Crystal & Space group & Case & Theory & C vibrational energy ħω (lowest of three modes, frozen host lattice) [meV] & ħω_2 of C in the frozen host (ω_1 ≤ ω_2 ≤ ω_3) [meV] & Energy of the highest of the three local vibrational modes of C in a frozen host lattice [meV] \\
\hline
hexagonal titanium aluminum nitride (Ti₂AlN) & P6₃/mmc & C trapped at a vacancy of Al, C coordinated by 3 Ti and 2 Al & DFT (r2SCAN) & 29 & 55 & 61 \\